Simulation summary

GeSb2Te4, sheet / revPBE (remark: doubtful) / ionization potential: 5.10 eV
ZrSn3S8, 2D slab / HSE06@PBE / ionization potential: 7.23 eV
Mn2AsPS6, 2D slab, under an in-plane biaxial strain of +6% / SCAN (remark: doubtful) / ionization potential: 6.20 eV
SnO, 2D slab, uniaxial strain εxx = -1%, x ∥ shortest lattice vector / DFT (PBEsol) / ionization potential: 5.50 eV
MoSeTe, 2D slab, uniaxial strain εxx = +1.5%, x ∥ shortest lattice vector / DFT (PBE) (remark: doubtful) / ionization potential: 4.81 eV
Pb2SSe, 2D slab / HSE03 (remark: doubtful) / ionization potential: 4.66 eV
CdSeMoO6, sheet, +1.5% biaxial strain in its plane / DFT (PBEsol) / ionization potential: 8.44 eV
SnSiS2Se2, sheet / DFT (PBE) (remark: doubtful) / ionization potential: 6.03 eV